Calculated properties

| Compound | Space group | Case | Functional | Remark | Result |
|---|---|---|---|---|---|
| Si | Fd-3m | gold replacing silicon at the Frank partial dislocation bordering an inserted extra plane, Burgers vector 1/3⟨111⟩, line along ⟨110⟩, fault plane (111), core structure: 5/7 ring, with every atom fourfold, one defect per 15.4 Å of line | r²SCAN | not checked against measurements | transition level above the bulk valence band (+1/0, in the bulk) 0.14 eV; transition level above the bulk valence band (0/-1, in the bulk) 0.50 eV |
| GaN | P6_3mc | F interstitial at the (a+c)-type threading dislocation of mixed character, b = (1/3)⟨11-23⟩, u = [0001], gliding on (1-100), lowest-energy core of those found, linear defect density 1/(10.4 Å) | r²SCAN | not checked against measurements | transition level above the bulk valence band (+2/0, at the core) 0.89 eV; transition level above the bulk valence band (0/-1, at the core) 1.29 eV; transition level above the bulk valence band (+3/+2, in the bulk) 0.02 eV; transition level above the bulk valence band (+2/-1, in the bulk) 0.34 eV |
| GaAs | F-43m | Si_As substitutional defect at a 90° Shockley partial with Ga core, Burgers vector 1/6⟨112⟩, line along ⟨110⟩, glide plane (111), core structure: glide set, with the double-period reconstruction, one defect per 16.0 Å of line | r²SCAN | not checked against measurements; includes the potential of a charged line, which depends on the cell | transition level above the bulk valence band (+1/-1, at the core) 0.49 eV |
| InP | F-43m | Si_In substitutional defect at a 30° Shockley partial with P core, Burgers vector 1/6⟨112⟩, line along ⟨110⟩, glide plane (111), core structure: glide set, with its core atoms paired along the line, one defect per 16.7 Å of line | r²SCAN | not checked against measurements; includes the potential of a charged line, which depends on the cell | transition level above the bulk valence band (+1/-1, at the core) 0.75 eV |
| SiC | P63mc | Ga on Si's site at the C core of the basal 30° Shockley partial, 4H polytype, Burgers vector 1/3⟨1-100⟩, line along ⟨11-20⟩, glide plane (0001), core structure: glide set, with its core atoms paired along the line, one defect per 12.3 Å of line | r²SCAN | not checked against measurements | transition level above the bulk valence band (0/-1, at the core) 0.56 eV; transition level above the bulk valence band (0/-1, in the bulk) 0.13 eV |
| AlN | P63mc | Al vacancy at the threading edge (a-type) dislocation, Burgers vector 1/3⟨11-20⟩, line along [0001], glide plane (1-100), core structure: 4 ring, one defect per 10.0 Å of line | HSE06 on r2SCAN geometries | not checked against measurements | transition level above the bulk valence band (+1/0, in the bulk) 1.02 eV; transition level above the bulk valence band (0/-1, in the bulk) 2.05 eV; transition level above the bulk valence band (-1/-2, in the bulk) 2.35 eV; transition level above the bulk valence band (-2/-3, in the bulk) 2.93 eV |